rubidium chromium telluride RbCr2Te4 [R-3m]; r2SCAN+D4; shear modulus 11 GPa; Young's modulus 31 GPa
Al3SiCN3 [Cmc2_1]; r2SCAN; shear modulus 144 GPa; Young's modulus 352 GPa
intermetallic RhCu2Be3 [P-3m1]; r2SCAN; shear modulus 62 GPa; Young's modulus 166 GPa
β-Ag2Te; r2SCAN+rVV10; shear modulus 17 GPa; Young's modulus 47 GPa
Sr23O22(O2)2 [Pmmm]; r2SCAN; shear modulus 43 GPa; Young's modulus 109 GPa
ReCo3Ge5Te3 [Pc]; r2SCAN; shear modulus 67 GPa; Young's modulus 166 GPa
BaScIr [P4/nmm]; r2SCAN; shear modulus 16 GPa; Young's modulus 38 GPa
CsSe3S3 [P-1]; r2SCAN+rVV10; shear modulus 5 GPa; Young's modulus 13 GPa